Compound	Symmetry	Case	Theory	Remark	Result
Mo-site Y in free-standing 2H-MoSe2 single layer	-	-	dielectric-dependent range-separated hybrid r²SCAN	such values missed their lab check	ε(-/2-) − E_v 2.00 eV; E_c − ε(-/2-) 0.44 eV; ε(-1/-2) − E_vac -3.99 eV
monoclinic HfO2	-	complex formed by H at an interstitial site and a C substitutional on O, 3-fold Hf-coordinated O site, mean distance 2.08 Å, total magnetic moment 0 μB for q = +1 and 1 μB for q = 0	DFT-HSE06	it has rearranged away from the named sites; one charge is never the lowest (negative U)	ε(+/0) − E_v 3.16 eV; E_c − ε(+/0) 2.56 eV
4H-SiC	P63mc	native Si interstitial, M_tot = 1 μ_B at q = +1, M_tot = 0 μ_B at q = 0	DFT-r2SCAN	a lower state was found; one charge is never the lowest (negative U); this method missed its lab check	ε(+/0) − E_v 1.46 eV; E_c − ε(+/0) 1.15 eV
wurtzite AlN	P63mc	complex formed by H at an interstitial site and a Zr substitutional on Al, lowest formation energy configuration for each q	DD-r²SCAN	the pair may not be bound; not checked against measurements	ε(2+/0) − E_v 2.88 eV; pressure derivative of the (+2/0) level position above the valence-band maximum 3 meV/GPa; pressure dependence of the (+2/0) level depth below E_C, d(E_C − E_T)/dP 41 meV/GPa
macedonite (PbTiO3)	-	Nb substitutional on Ti	DFT-HSE06	a less sure level; may be too deep; less sure for a partly filled d or f shell; the host's gap is unsure; this method missed its lab check	ε(+/0) − E_v 2.81 eV; E_c − ε(+/0) 0.33 eV
diamond cubic Si	-	complex formed by Fe at an interstitial site and substitutional B, lowest formation energy configuration for each q	DFT-HSE06	-	ε(+/0) − E_v 0.08 eV; pressure derivative of the (+1/0) level position above the valence-band maximum -16 meV/GPa; pressure dependence of the (+1/0) level depth below E_C, d(E_C − E_T)/dP -2 meV/GPa
Si2CN4	Aea2	O substitutional on N, Wyckoff 8b site, 1-fold coordinated by C, mean neighbour distance 1.21 Å	G₀W₀@r²SCAN + r²SCAN relaxation energies	the host's gap may be too narrow; not converged with the cell's size; not checked against measurements	ε(+/0) − E_v 3.75 eV; ε(0/-) − E_v 3.88 eV
intralayer interstitial S in free-standing monolayer MoS2 (2H phase)	-	-	r²SCAN+rVV10+SOC	the same atoms are lower as another defect; such values missed their lab check	ε(0/-) − E_v 1.81 eV; E_c − ε(0/-) -0.09 eV; ε(0/-1) − E_vac -4.31 eV
HfSiO4	I41/amd	Sn substitutional on Hf	r²SCAN with HSE06 band edges	the host's gap may be too narrow	ε(0/2-) − E_v 5.09 eV; E_c − ε(0/2-) 2.16 eV
adjacent V_W–H_ad pair in a free-standing 2H-WS2 monolayer	-	-	DFT-HSE06	such values missed their lab check	ε(+/0) − E_v 0.30 eV; E_c − ε(+/0) 2.06 eV; ε(+1/0) − E_vac -5.81 eV; ε(0/-) − E_v 1.32 eV; E_c − ε(0/-) 1.04 eV; ε(0/-1) − E_vac -4.79 eV
ordered Hf0.5Zr0.5O2	Cmmm	Fe substitutional on Hf	r²SCAN with HSE06 band edges	less sure for a partly filled d or f shell; the host's gap may be too narrow; this method missed its lab check	ε(-/2-) − E_v 3.37 eV; E_c − ε(-/2-) 1.93 eV
interstitial Cu atom in amorphous hydrogenated silicon nitride, a-SiN:H, containing 20 at.% H	-	averaged over cells with only the lowest-energy site of each counted	PBEsol on r²SCAN geometries	not checked against measurements; the glass is a bond-switching model; the guest binds to a flaw of the glass in some cells; inside a band	ε(2+/+) − E_v -0.23 eV
MgO	Fm-3m	Nb on Mg's site, in its lowest form at each charge	DFT-r2SCAN	not checked against measurements	ε(2+/+) − E_v 2.89 eV; pressure derivative of the (+2/+1) level position above the valence-band maximum -9 meV/GPa; pressure dependence of the (+2/+1) level depth below E_C, d(E_C − E_T)/dP 71 meV/GPa
C	Fd-3m	interstitial Mo	DFT-HSE06	a lower state may be missing; not converged with the cell's size; less sure for a partly filled d or f shell; the host's gap may be too narrow; this method missed its lab check	ε(+/0) − E_v 0.81 eV; E_c − ε(+/0) 4.48 eV; ε(0/-) − E_v 4.90 eV; E_c − ε(0/-) 0.40 eV
OH on P's site in free-standing monolayer phosphorene	-	-	r²SCAN+rVV10+SOC	such values missed their lab check	ε(0/-) − E_v 1.75 eV; E_c − ε(0/-) -0.71 eV; ε(0/-1) − E_vac -3.45 eV
h-BN	P63/mmc	Bi substitutional on B	G₀W₀@r²SCAN + r²SCAN+rVV10 relaxation energies	spin-orbit coupling matters here, and is left out; the host's gap may be too narrow; not converged with the cell's size; not checked against measurements	ε(+/0) − E_v 0.49 eV; ε(0/2-) − E_v 5.18 eV
beta-Ga2O3	C2/m	Cr on Ga's site, on the 4i site with 6 O neighbours at a mean 2.00 Å	DD-RSH-CAM	less sure for a partly filled d or f shell; a charge may not be stable; the host's gap may be too wide; this method missed its lab check	ε(+/0) − E_v 1.45 eV; E_c − ε(+/0) 4.29 eV
sulfur adatom on free-standing single-layer 1T-ZrS2	-	-	r²SCAN+rVV10	one charge is never the lowest in HSE06 (negative U); such values missed their lab check	ε(2+/+) − E_v 0.09 eV; E_c − ε(2+/+) 1.44 eV; ε(+2/+1) − E_vac -6.71 eV; ε(+/0) − E_v -0.09 eV; E_c − ε(+/0) 1.63 eV; ε(+1/0) − E_vac -6.89 eV
beta-Si3N4	P63/m	Ti at an interstitial site	r²SCAN with HSE06 band edges	a lower state may be missing; less sure for a partly filled d or f shell; a charge may not be stable; an unsure finite-size correction; the carriers may be the host's own; the host's gap may be too narrow	ε(3+/2+) − E_v 0.14 eV; E_c − ε(3+/2+) 5.63 eV
O-site N dopant in low-density a-InGaZnO4 (5.24 g/cc)	-	mean over 3 sites with 1 In + 1 Ga + 1 Zn around the replaced O	DFT-HSE06	a learned potential made the glass; not checked against measurements, and a related check on crystals missed	ε(+/-) − E_v 1.23 eV
wurtzite GaN	P63mc	interstitial W, net spin 1 μB at charge +1 and 0 μB at charge 0	DFT-r2SCAN	the same atoms are lower as another defect; this method missed its lab check	ε(+/0) − E_v 2.24 eV; E_c − ε(+/0) 0.12 eV
CaF2	Fm-3m	Ti on Ca's site	G₀W₀@r²SCAN + r²SCAN relaxation energies	less sure for a partly filled d or f shell; the host's gap may be too narrow; not converged with the cell's size; not checked against measurements	ε(2+/+) − E_v 4.57 eV
alpha-AlF3	-	Ni at an interstitial site	r²SCAN with HSE06 band edges	a lower state may be missing; less sure for a partly filled d or f shell; the host's gap may be too narrow	ε(+/0) − E_v 8.46 eV; E_c − ε(+/0) 2.05 eV; ε(0/-) − E_v 9.09 eV; E_c − ε(0/-) 1.43 eV; ε(-/2-) − E_v 9.43 eV; E_c − ε(-/2-) 1.09 eV
alpha-quartz SiO2	P3221	Na at an interstitial site, total magnetization (μB): 1 for q = 0, 0 for q = -1, metastable minimum for q = 0	HISS	one charge is never the lowest (negative U); this method missed its lab check	ε(0/-) − E_v 6.25 eV; E_c − ε(0/-) 2.72 eV